Calculated properties

formula  system  theory  remark  site-projected s spin magnetisation (PAW sphere) [electrons]  p-projected spin density integrated over the atomic PAW sphere [electrons]  l = 2 spin population in the atom's PAW augmentation sphere [electrons]
low-density amorphous InGaZnO₄ (5.24 g/cm³)  In atom (neighbours O at 2.10, 2.21, 2.27, 2.27, 2.27 and 2.43 Å; H at 2.31 Å; nearest metal Zn at 3.01 Å; 2.31 Å from the defect) at an O vacancy with one H 4.1 Å away (charge 0; as H on metal; the missing O was bonded to 2 In and 1 Zn; the metals nearest to the vacant site are In at 1.8 Å, In at 1.9 Å, Zn at 2.2 Å, Zn at 2.5 Å and In at 3.5 Å)  r2SCAN meta-GGA  a learned potential made the glass; this form is never the stable one in HSE06  0.006  0.003  0.001